DFT results

compound  functional  remark  barrier for exchange with a surface atom [eV]
a single Mo adatom on Ta(110) with Bi in a quarter of its top layer  RPBE  not checked against measurements; a lower route may have been missed; the adatom is metastable, as it's lower once it enters or rearranges the surface; it may sink or react before it hops; the adatom is partly embedded, or the surface buckles under it; the added element's arrangement is assumed  0.212